First-principles data

Q: What does HSE06-D3(BJ)//r2SCAN+rVV10 give for the reaction Cl* + H* → HCl(g) (recombinative desorption; both atoms leave one Si atom) with both atoms from the first of two neighbouring top atoms that aren't dimerised (SiH-Cl and GeH-H) on otherwise H-terminated Si(001)-(2×1) (2.36 nm² supercell) (remark: not checked against measurements)?
A: The reaction energy (to the separated products) is 2.33 eV, the reaction energy (to the adsorbed products, before desorption) is 2.03 eV and the desorption energy of the gaseous product is 0.30 eV.

Task: estimate the r2SCAN+rVV10 result for the reaction CoCp(CO)2 → Co(C5H5)(CO)* + CO* (CoCp(CO)2 = dicarbonyl(cyclopentadienyl)cobalt) at a full inhibitor layer of butanethiol (bound by BuSH → C4H9S* + ½ H2; 5.7 per nm²) on clean Ru(0001) (surface cell area 1.57 nm²) (remark: not checked against measurements; a spectator ligand has slipped on or left its metal; the inhibitors move aside, over an unknown barrier).
Answer: reaction energy (from the separated reactants to the adsorbed products) 1.43 eV